Calculated properties

When lithium magnesium antimonide (LiMgSb) (space group No. 186) is calculated with HSE, the calculated least direct gap is 2.05 eV, the density is 3.49 g/cm³ and the energy above competing phases is 73 meV/atom. We ran r²SCAN on calcium palladium boride (CaPd3B) (space group No. 221) and found that its share of sunlight that a flat surface absorbs is 44 %, its plasmonic quality −ε1/ε2 at 633 nm is 0.03, its reflectance at 633 nm is 60 %, its transmittance of daylight through a film 10 nm thick is 23 % and its contrast of the reflectance between polarisations at 633 nm is 0 points. We ran r²SCAN on sodium antimonide (NaSb) (space group No. 123) (wavelength: 288, thickness: 10) and found that its redness a* is 0.00, its yellowness b* is -1, its chroma C* is 1, its share of sunlight that a flat surface absorbs is 28 %, its transmittance of daylight through a film 10 nm thick is 75 % and its width of the hyperbolic range of photon energy is 2.47 eV. When NaGeBO4 (space group No. 161) is calculated with r²SCAN+rVV10, the density is 2.93 g/cm³, the energy above competing phases is 111 meV/atom and the cohesive energy is 5.39 eV/atom. We ran r²SCAN+rVV10 on potassium bromide (KBr3) (space group No. 61) and found that its energy of formation is -1.02 eV/atom. We ran r²SCAN+rVV10 on rubidium calcium chloride (RbCaCl3) (space group No. 221) and found that its lowest optical vibration is 30 cm⁻¹ and its width of negative permittivity between 30 and 330 cm⁻¹ is 87 cm⁻¹. We ran r²SCAN, of the electrons alone, at long wavelengths on cesium indium telluride (CsInTe2) (space group No. 140) and found that its birefringence is 0.385 and its refractive index is 2.464. We ran HSE on CsLi(N3)2 (space group P21/m) and found that its calculated band gap is 5.33 eV.